According to MACE-MPA-0 (machine-learned potential), a neutral N monovacancy (V(N)) (next to 1 Ga, 1 Sc and 2 Y) in YSc2GaN4 (space group Pm) (32-site supercell, all Δμ = 0 relative to the elemental phases) has a formation energy of 2.59 eV.
At the HSE06 hybrid DFT level, the (1 1 0) Al2SSe2 surface (space group Imm2) (10.8 Å thin film) shows a calculated smallest direct gap of 3.327 eV.
At the DFT (PBEsol) level, TaRu3Si2 (space group P4/mmm) shows a lowest optical phonon at the zone centre (negative if imaginary) of 47.27 cm⁻¹.
At the r2SCAN+D4 level, neutral H in an interstitial position (H(i)) in Mg3Au2Zn2 (space group Cmmm) (28-site supercell, all Δμ = 0 relative to the elemental phases) shows a formation energy of 0.50 eV.
According to HISS, As substituting for S (site 1 of 3) in Ba2HfS4 (space group P21/m) (1 in 16) has a calculated gap between filled and empty levels of 1.525 eV, a net spin moment of the cell of 1 μB and a largest spin moment on one atom of 0.454 μB.
According to HSE06 hybrid DFT, Al-site Zn (Zn(Al)) in inverse perovskite Ce3AlC (1/8 substitution) has a density of states within about 0.4 eV of the Fermi level of 0.621 states/eV per atom, a spin polarisation near the Fermi level of 12.01 % and a largest spin moment on one atom of 0.883 μB.
At the r2SCAN meta-GGA level, W substituting for Ge in wurtzite-stannite Cu2ZnGeS4 (space group Pmn21) (1 in 4) shows a net spin moment of the cell of 2 μB and a largest spin moment on one atom of 1.094 μB.
According to SevenNet-0 (machine-learned potential), a neutral Ca interstitial in Ca2Zn3Ga4Al (space group P-4m2) (30-atom cell, from the pure elements) has a formation energy of 1.58 eV.